DFT results

SevenNet-l3i5 (machine-learned potential) gives a sheet of NiClBr an average in-plane Young's modulus Y_2D of 41.03 N/m.

MACE-MPA-0 (machine-learned potential) predicts that orthorhombic CdS₂TeZn₂ (space group Imm2) (remark: without LO-TO splitting) has an ω_max(Γ) of 269 cm^-1.

PET-OMat-S (machine-learned potential) gives hexagonal ordered Cr₂Ga₀.₅In₀.₅C (space group P6̄m2) (remark: without LO-TO splitting) an ω_max(Γ) of 647 cm^-1.

LAK predicts that hexagonal Co₄GePt (space group P6̄m2) (same cell size and shape as Co₄NiGe) has a net magnetization of 1.15 μB/atom.

r2SCAN+D3(BJ) gives trigonal ordered CuIn₀.₅Al₀.₅O₂ (space group P3̄m1) ((101̄0) plane strained biaxially by +2%) (remark: without LO-TO splitting) an ω_max(Γ) of 731 cm^-1.

PBE predicts that trigonal GaIn₂N₃ (space group P3m1) has a mass density of 6.449 g/cm3, an avg. NN distance r_NN of 2.070 Å, an a-axis lattice constant of 3.461 Å, a c-axis lattice parameter of 16.94 Å and an average distance from the In site to its 4 nearest neighbors of 2.157 Å.

PBEsol gives tetragonal GeLaO₈SiTa (space group I4̄m2) ((100) plane strained biaxially by -0.75%) a V/N of 12.2 Å3/atom.

PBEsol gives In2CH2 (space group I-4m2) a V/N of 18.2 Å3/atom.

PET-MAD-S 1.6 (machine-learned potential) predicts that rhombohedral ordered AlP₀.₄As₀.₆ (space group R3m) has a ΔH_f of -0.66 eV atom⁻¹.

LDA predicts that ZrTe2 (space group P-3m1) has an ab-plane ρ × λ of 22.46 10⁻¹⁶ Ω m² and a ρλ figure of merit for c-axis transport of 61.36 10⁻¹⁶ Ω m².

PET-OMAD-S (machine-learned potential) gives In4GaAlP6 (space group Cm) a ΔH_f of -0.28 eV atom⁻¹.

PBE predicts that WCrB8 (space group C2/m) (-3% biaxial strain in the (100) plane) has an a-axis lattice constant of 7.576 Å, a b of 2.837 Å, a c-axis lattice parameter of 7.221 Å, a mass density of 6.968 g/cm3, an avg. NN distance r_NN of 1.811 Å and a shortest W nearest-neighbour distance of 2.161 Å.

PBEsol predicts that Na3NbO8 (space group I-42m) has a V/N of 12.4 Å3/atom.

PBE predicts that antifluorite Mg₂Pb (uniaxial [110] strain of -2%) has a lowest zone-center optical phonon frequency (negative if imaginary) of 157.6 cm^-1.

MACE-MPA-0 (machine-learned potential) predicts that monoclinic Au₃Cu₂Pd₂Si₃ (space group P2/m) (uniaxial [010] strain of -0.8%) has a V/N of 15.8 Å3/atom.

PET-OMat-S (machine-learned potential) gives cubic IrNiSi (space group F4̄3m) a ΔH_f of 0.03 eV atom⁻¹.